Cd5S2Se2Te (010) surface [Cm, No. 8], film 4.3 angstroms in thickness
functional: HSE06
electron affinity: 3.43 eV

Rh8Co (001) surface [I4/mmm, No. 139], film 7.5 angstroms in thickness
functional: SevenNet-0 (machine-learned potential)
remark: not the ground state
surface energy: 1.92 J/m2

TlLaInCuCl6 [R3]
functional: WC
hole mass (harmonic mean over directions): 1.771 m_e

Y8As4P3S [R-3m], neutral As-on-P antisite, 32-atom cell, from the pure elements
functional: mBEEF
remark: doubtful: it includes the strain energy of another functional's geometry
formation energy: 0.25 eV